Q: What does HSE06 give for a defect pair of substitutional Zr on the Si site and substitutional Hf on the Si site in low quartz (SiO2) (charge +1, spin 1/2, about C1 symmetry, nucleus: O with 1 Si at 1.62 Å and 1 Zr at 1.93 Å, 2.48 Å from the atom with the most spin)?
A: The Fermi contact hyperfine coupling a_iso of ¹⁷O is -18.9 MHz, the A_dip(¹⁷O) (A∥ = A_iso + 2A_dip) is -11.4 MHz, the quadrupolar coupling constant χ of oxygen-17 is -2.63 MHz, the quadrupolar asymmetry parameter ηQ is 0.10, the Voronoi spin population of the atom is 0.063 electrons and the integrated s spin density inside the atomic PAW sphere is 0.003 electrons.

Q: What does PBEsol ΔSCF on r²SCAN geometries give for a defect pair of substitutional In on the Ga site and substitutional Ge on the Ga site in β-Ga2O3 (C2/m) (charge +1, on the Ga site with 4 O at 1.84 to 1.87 Å and the Ga site with 6 O at 1.94 to 2.07 Å, atom: In with 6 O at 2.08 to 2.19 Å, part of the defect) (remark: such values missed their lab check, which had only other elements)?
A: The In 3d core-level binding energy shift relative to substitutional In on the Ga site in charge state 0 is 0.42 eV.

Q: What does HSE06 at r²SCAN's lattice give for a defect pair of substitutional Si on the Y site and substitutional Ca on the Y site in cubic Y2O3 (Ia-3) (C1-symmetric defect with net charge +1)?
A: The ⟨d(Si–O)⟩ over 4 O neighbors of the defect Si is 1.679 Å.

Task: estimate the DD-PBE0 on HSE06 geometries result for a defect pair of an In monovacancy and substitutional Si on the In site in zinc-blende InP (F-43m) (charge -1, spin 1/2, about C1 symmetry, nucleus: P with 3 In at 2.55 to 2.56 Å, with the most spin) (remark: the isotropic part lacks core polarization).
Answer: isotropic ³¹P hyperfine coupling constant 262 MHz and ³¹P anisotropic hyperfine coupling constant b (A∥ = a + 2b) 217 MHz